Computed values

Q: What does DFT (PBEsol) give for Mg4Se3Te (Cm) (+3% biaxial strain in the (001) plane)?
A: The volume is 28.5 Å³/atom.